* ZnSi₀.₇₅Sn₀.₂₅P₂ in #122, randomly mixed alloy: r2SCAN ΔE_mix 12.2 meV/atom, solid-solution interaction parameter W 0.260 eV per shared site, mass density 3.73 g cm⁻³, unit-cell volume increase over the Vegard value 0.0 %
* Cu₂Zn₀.₅Co₀.₅GeS₄ in #121, randomly mixed alloy: r2SCAN ΔE_mix 0.1 meV/atom, solid-solution interaction parameter W 0.004 eV per shared site, net spin magnetization 0.00 μ_B/atom, mass density 4.42 g cm⁻³, unit-cell volume increase over the Vegard value -0.1 %
* Cd₀.₇₄₃Hg₀.₂₅₇Te in #216, randomly mixed alloy: r2SCAN+rVV10 ΔE_mix 2.8 meV/atom, solid-solution interaction parameter W 0.029 eV per shared site, mass density 6.30 g cm⁻³, unit-cell volume increase over the Vegard value -0.1 %
* Fe₀.₀₈₃Bi₁.₉₁₇S₃ in #62, randomly mixed alloy: r2SCAN+rVV10 ΔE_mix 16.6 meV/atom, solid-solution interaction parameter W 1.038 eV per shared site, net spin magnetization 0.08 μ_B/atom, mass density 6.68 g cm⁻³, unit-cell volume increase over the Vegard value 0.1 %
* AgAs₀.₇₅In₀.₂₅Se₂ in #166, randomly mixed alloy: r2SCAN (remark: The cell didn't keep the structure that is given, since it was strained by 4%, so its values are those of a distorted form) ΔE_mix -26.8 meV/atom, solid-solution interaction parameter W -0.572 eV per shared site, mass density 6.26 g cm⁻³, unit-cell volume increase over the Vegard value 7.3 %
* MgGe₀.₅Si₀.₅P₂ in #122, randomly mixed alloy: r2SCAN ΔE_mix 0.8 meV/atom, solid-solution interaction parameter W 0.013 eV per shared site, mass density 2.64 g cm⁻³, unit-cell volume increase over the Vegard value 0.0 %
* SrCu₀.₅Ag₀.₅SF in #129, randomly mixed alloy: r2SCAN (remark: The cell didn't keep the structure that is given, since its atoms moved up to 1.3 Å from their sites and the atoms of one kind of site moved 0.43 Å together, so its values are those of a distorted form) ΔE_mix 7.5 meV/atom, solid-solution interaction parameter W 0.121 eV per shared site, mass density 5.03 g cm⁻³, unit-cell volume increase over the Vegard value 4.1 %
* Sc₀.₇Lu₁.₃Si₂O₇ in #12, randomly mixed alloy: r2SCAN ΔE_mix 3.2 meV/atom, solid-solution interaction parameter W 0.078 eV per shared site, mass density 5.30 g cm⁻³, unit-cell volume increase over the Vegard value -0.1 %